Calculated properties

Calculations on OH adsorbed on Al/Rh-terminated RhAl(110) precovered with 6.9 Al(CH3) per nm² (1.01 nm² cell) with rev-vdW-DF2 (remark: the surface itself rearranges; the layer rearranges into a higher form than its reference, and a lower one may exist; an adsorbed state may be short-lived) yield a d(O_ads–Al_surf), shortest of 1.77 angstrom and a length of the O–H bond in the adsorbed state of 0.97 angstrom.